Computed values

Task: estimate the Boltzmann equation in r²SCAN+U+rVV10, with V's mass set to 24.3 result for monoclinic magnesium vanadium chloride (Mg2VCl6) [C2/m, no. 12] (temperature: 300, mass of: V, mass: 24.3) (remark: without scattering by spins).
Answer: c-axis lattice thermal conductivity at 300 K from the Boltzmann transport equation in r2SCAN+U with the atomic mass of one element modified 4.56 W/m·K